Simulation summary

the aqueous equilibrium [Ge(OH)5]⁻ + C4H6O6 ⇌ [Ge(C4H4O6)(OH)3(H2O)]⁻ + H2O (ligand, in any protonation state: L-tartrate) was studied in ωB97M-V/C-PCM//B3LYP-D4 with no outer waters (remark: not checked against measurements, and ωB97M-V/SMD's mean absolute error on binding constants is 8.1 log units), where its log K at 25 °C equals 11.4.

Within ωB97M-V/SMD//B3LYP-D4 with 12 explicit outer waters, the aqueous equilibrium [AsO2(OH)2]⁻ + C2H5NO2 + H2O ⇌ [As(C2H4NO2)(OH)5]⁻ (ligand, in any protonation state: glycinate) (remark: not checked against measurements, and ωB97M-V/SMD's mean absolute error on binding constants is 1.8 log units) is found to have a log K at 25 °C of -9.1 and a ΔrG° at 25 °C of 51.7 kJ mol⁻¹.